At the PBEsol level, Pd6FeCoAg4 (I4/mmm) (remark: not the ground state) shows a mean density of states in a window of roughly ±0.4 eV centred on E_F of 0.669 states/eV per atom, a spin polarization P close to the Fermi level of -41.43 %, a Hill shear modulus of 56.50 GPa, a Young's modulus (Voigt–Reuss–Hill average) of 152.3 GPa, a highest zone-center phonon frequency of the computed cell of 248.3 cm-1 and a max. atomic spin moment m_s of 3.130 Bohr magnetons.

At the r2SCAN+D3(BJ)-ATM level, Ba4InGa5Si2 (Imm2) shows a mean density of states in a window of roughly ±0.4 eV centred on E_F of 0.489 states/eV per atom.